First-principles data

We ran hybrid DFT (HSE06) on Ga replacing Ge (GaGe) (4-fold site) in Ca₂Pd₄SnGe₃ [C222] (substitution level 1/9) (remark: doubtful: it includes the strain energy of another functional's geometry) and found that its substitutional energy is -0.4 eV.

We ran DFT (LDA) on Pb replacing Sb (PbSb) in Bi₂Sb₂S₃ [R-3m] (substitution level 1/8) and found that its substitutional energy is 0.6 eV.

We ran DFT (r2SCAN) on B replacing Si (BSi) in monoclinic La₂SiO₅ (substitution level 1/4) (remark: doubtful: the cell isn't fully relaxed) and found that its substitutional energy is 4.0 eV.

When Ag replacing Hg (AgHg) (site 1 of 3) in Cd₅Hg₃Se₄Te₄ [Pm] (substitution level 1/6) is calculated with r2SCAN+SOC (remark: doubtful: it includes the strain energy of another functional's geometry), the substitutional energy is 0.6 eV.

When Sb replacing Cr (SbCr) in Ta₂Cr [I4/mmm] (substitution level 1/9) is calculated with hybrid DFT (HSE06), the substitutional energy is -1.1 eV.

When Cd replacing In (CdIn) in Ag₇In [Fm-3m] (substitution level 1/4) is calculated with DFT-PBEsol (remark: doubtful), the substitutional energy is 0.0 eV.

When Cu substituting for Zn (site 3 of 4) in MgZn2O3 [Amm2] (1 in 8) is calculated with r2SCAN+rVV10, the substitutional energy is 2.0 eV.

When Zn substituting for Al (6-fold site) in Ti6Al7 [R-3m] (1 in 28) is calculated with DFT-PBEsol, the substitutional energy is 0.0 eV.